{"formula": "Pd6Zn2B", "sg": "Fm-3m", "case": "(111) surface, 13.7 Å film", "xc": "DFT (PBEsol)", "density of states within about 0.2 eV of the Fermi level [states/eV per atom]": 0.301}
{"formula": "Hf2PSe", "sg": "R3m", "case": "(11-20) surface, 5.4 Å film", "xc": "DFT (PBEsol)", "density of states within about 0.2 eV of the Fermi level [states/eV per atom]": 0.511}
{"formula": "VMo2", "sg": "Cmcm", "case": "(010)-oriented surface, film 13.0 angstroms in thickness", "xc": "r2SCAN meta-GGA", "density of states within about 0.2 eV of the Fermi level [states/eV per atom]": 0.681}
{"formula": "LaNiGe3", "sg": "I4mm", "case": "(100) surface, 8.7 Å film", "xc": "r2SCAN meta-GGA", "remark": "doubtful", "density of states within about 0.2 eV of the Fermi level [states/eV per atom]": 0.272}
{"formula": "VW2Ge3Si3", "sg": "I4mm", "case": "(110)-oriented surface, film 6.8 angstroms in thickness", "xc": "r2SCAN meta-GGA", "density of states within about 0.2 eV of the Fermi level [states/eV per atom]": 0.770}
{"formula": "Ti2SiAsTe2", "sg": "P-4m2", "case": "sheet, 2-layer-thick film", "xc": "HSE06+D3(BJ)", "density of states within about 0.2 eV of the Fermi level [states/eV per atom]": 0.268}
{"formula": "Zr2TiSe3Te3", "sg": "Cm", "case": "sheet, 2-layer-thick film", "xc": "rVV10", "density of states within about 0.2 eV of the Fermi level [states/eV per atom]": 0.278}
{"formula": "HfCuZn", "sg": "P-6m2", "case": "(11-20)-oriented surface, film 10.7 angstroms in thickness", "xc": "DFT (PBEsol)", "density of states within about 0.2 eV of the Fermi level [states/eV per atom]": 0.801}